Simulation summary

ωB97M-V//ωB97X-D3(BJ) predicts that the gas-phase ion-pair formation e⁻ + NbOCl2 → NbCl2⁺ + O⁻ + e⁻ (remark: not checked against measurements; unsure, as CCSD(T) disagrees) has a thermochemical threshold at 0 K of 13.77 eV. ωB97M-V//ωB97X-D3(BJ) predicts that the gas-phase reaction e + GeF3(NH2) → GeF2(NH2) + F⁺ + 2e (remark: not checked against measurements) has a thermochemical threshold at 0 K of 22.74 eV. B2GP-PLYP-D3(BJ)//ωB97X-D3(BJ) gives the gas-phase dissociative electron attachment e⁻ + NHBr2 → NBr2 + H⁻ (remark: not checked against measurements) a thermochemical threshold at 0 K of 2.92 eV. ωB97M-V//ωB97X-D3(BJ) predicts that the gas-phase dissociative ionization e⁻ + SiH(NMe2)2 → SiH(NMe2) + NMe2⁺ + 2 e⁻ (remark: not checked against measurements; a ground state's spin is unsure; the ion is taken intact, though it has a lower isomer) has a thermochemical threshold at 0 K of 10.89 eV. B2GP-PLYP-D3(BJ)//ωB97X-D3(BJ) predicts that the gas-phase dissociative ionization e⁻ + c-C4F7 → c-C4F6⁺ + F + 2 e⁻ (parent molecule: heptafluorocyclobutyl radical) (remark: not checked against measurements) has a thermochemical threshold at 0 K of 13.25 eV. ωB97M-V//ωB97X-D3(BJ) gives the dissociative (e,2e) ionization of gas-phase Ba(OH) to Ba⁺ and neutral OH (remark: not checked against measurements) a thermochemical threshold at 0 K of 9.64 eV. r2SCAN-D4//ωB97X-D3(BJ) gives the gas-phase ion-pair formation e⁻ + tfac → CH3C(O)CHCCF3⁺ (as loosely held pieces) + O⁻ + e⁻ (parent molecule: the neutral radical of the trifluoroacetylacetonato ligand) (remark: not checked against measurements) a thermochemical threshold at 0 K of 11.89 eV. ωB97M-V//ωB97X-D3(BJ) gives the gas-phase dissociative ionization e⁻ + Te(SiMe3) → Te⁺ + SiMe3 + 2 e⁻ (remark: not checked against measurements) a thermochemical threshold at 0 K of 11.96 eV.